With MACE-MPA-0 (machine-learned potential), we obtain for C1 In2 O1 [R-3m] a lowest ω<sub>opt</sub>(Γ) (< 0 if imaginary) of 36.33 cm^-1.
With SevenNet-0 (machine-learned potential), we obtain for Ba1 Ca1 Nb1 O6 Sc1 [R3] a lowest ω<sub>opt</sub>(Γ) (< 0 if imaginary) of 116.5 cm^-1.